At the vdW-DF-cx level, the (010) surface of Ca2NiWO6 (space group P21/c) (11.0 Å film) shows an ionization energy of 4.8 eV.
At the PBEsol+DMFT level, trigonal CoAl5(10-10) surface (space group #164) (4.9 Å film) shows a long-time d-shell moment in the paramagnet (maximum over sites) of 0.385 μB, a highest instantaneous on-site magnetic moment of the d electrons of 1.405 μB and a quasi-particle mass in units of the bare band mass of 1.475.